r2SCAN run on lanthanum ruthenium silicide LaRuSi (P4/nmm), (001) surface, top layer La, then Si finished: change in distance of the outermost La atoms from the slab midplane on relaxation = -0.09 Å
r2SCAN run on N1 O1 Zr6 (R-3), (0001) surface, top layer half a plane of O, then 3 Zr finished: change in distance of the outermost O atoms from the slab midplane on relaxation = -0.32 Å
r2SCAN run on platinum aluminum silicide PtAlSi (F-43m), (110) surface, top layer PtAlSi, then PtAlSi finished: change in distance of the outermost Pt atoms from the slab midplane on relaxation = -0.10 Å, change in distance of the outermost Al atoms from the slab midplane on relaxation = -0.07 Å, change in distance of the outermost Si atoms from the slab midplane on relaxation = -0.08 Å
r2SCAN run on As1 Cu1 Ge1 Zr1 (P4/nmm), (112) surface, top layer As, then Zr finished: change in distance of the outermost As atoms from the slab midplane on relaxation = 0.08 Å
r2SCAN run on bcc calcium, (211) surface, top layer half a plane of Ca, then Ca finished: change in distance of the outermost Ca atoms from the slab midplane on relaxation = -0.32 Å
r²SCAN+rVV10 run on rubidium copper bromide Rb2CuBr3 (Pnma), (001) surface, top layer Rb, then Br finished: change in distance of the outermost Rb atoms from the slab midplane on relaxation = -0.35 Å
r2SCAN run on Y3AlO6 (Cmc21), (010) surface, ending in 2 O over O finished: change in distance of the outermost O atoms from the slab midplane on relaxation = -0.13 Å
r2SCAN run on perrierite-type Sr4Ti5Si4O22 (C2/m), (20-1) surface, top layer half a plane of Ti, then 2 O finished: change in distance of the outermost Ti atoms from the slab midplane on relaxation = -0.33 Å
r2SCAN run on Cr5Se8 (C2/m), (001) surface, ending in half a plane of Se over Cr finished: change in distance of the outermost Se atoms from the slab midplane on relaxation = 0.07 Å
r2SCAN run on calcium platinum silicide Ca3PtSi3 (C2/m), (20-1) surface, top layer Ca, then Ca and CaSi finished: change in distance of the outermost Ca atoms from the slab midplane on relaxation = -0.06 Å
r2SCAN run on F3 Mg3 N1 (Pm-3m), (110) surface, top layer half a plane of Mg2F2, then MgNF finished: change in distance of the outermost Mg atoms from the slab midplane on relaxation = -0.24 Å, change in distance of the outermost F atoms from the slab midplane on relaxation = 0.16 Å
r2SCAN run on calcium hexafluorotitanate (Fm-3m), (110) surface, top layer 2 F, then CaTiF2 finished: change in distance of the outermost F atoms from the slab midplane on relaxation = -0.01 Å
r2SCAN run on scandium hafnium nitride ScHfN2 (R-3m), (0001) surface, top layer half a plane of Sc, then N finished: change in distance of the outermost Sc atoms from the slab midplane on relaxation = -0.20 Å
r2SCAN run on lanthanum yttrium oxide (Imma), (120) surface, top layer O, then LaYO finished: change in distance of the outermost O atoms from the slab midplane on relaxation = 0.07 Å
r2SCAN run on strontium indium nitride Sr6In2N (Fm-3m), (111) surface, top layer Sr3In, then N finished: change in distance of the outermost Sr atoms from the slab midplane on relaxation = -0.05 Å, change in distance of the outermost In atoms from the slab midplane on relaxation = -0.28 Å
r2SCAN run on strontium gallium oxide Sr3Ga4O9 (P-1), (001) surface, top layer GaO, then O finished: change in distance of the outermost O atoms from the slab midplane on relaxation = -0.03 Å, change in distance of the outermost Ga atoms from the slab midplane on relaxation = -0.31 Å
r²SCAN+rVV10 run on SiAs2Te4 (R-3m), (0001) surface, ending in Te over As finished: change in distance of the outermost Te atoms from the slab midplane on relaxation = 0.00 Å
r2SCAN run on MoSn2 intermetallic (P6222), (10-11) surface, top layer Sn, then Sn and MoSn finished: change in distance of the outermost Sn atoms from the slab midplane on relaxation = -0.16 Å
r2SCAN run on Cu2FeSnS4 (I-42m), (001) surface, ending in half a plane of Cu over 2 S finished: change in distance of the outermost Cu atoms from the slab midplane on relaxation = -1.10 Å
r²SCAN+U run on calcium vanadium oxide Ca2VO3 (P-3m1), (10-12) surface, top layer Ca2VO3, then Ca2VO3 finished: change in distance of the outermost Ca atoms from the slab midplane on relaxation = 0.04 Å, change in distance of the outermost V atoms from the slab midplane on relaxation = -0.16 Å
r2SCAN run on lithium orthotantalate (Pmn21), (110) surface, top layer Li, then O and Li finished: change in distance of the outermost Li atoms from the slab midplane on relaxation = -0.17 Å
r2SCAN run on BaCaSn intermetallic (Pnma), (001) surface, top layer Ba, then Sn finished: change in distance of the outermost Ba atoms from the slab midplane on relaxation = 0.01 Å
r2SCAN run on manganese tin antimonide MnSnSb (Fmmm), (010) surface, top layer half a plane of Sb, then Sn finished: change in distance of the outermost Sb atoms from the slab midplane on relaxation = -0.24 Å
r2SCAN run on niobium boride Nb3B2 (P4/mbm), (100) surface, top layer Nb, then B finished: change in distance of the outermost Nb atoms from the slab midplane on relaxation = -0.18 Å